We ran DFT-r2SCAN on tin substituting for arsenic (Sn_{As}) (3-fold site) in ReFeAs (No. 189) (1 in 9) (remark: doubtful: it includes the strain energy of another functional's geometry) and found that its substitution energy is 1.96 eV.
When W substituting for Ti (11-fold site) in Ti2Pd3Si2 (R3m) (1 in 8) is calculated with DFT-PBEsol, the substitution energy is 2.96 eV.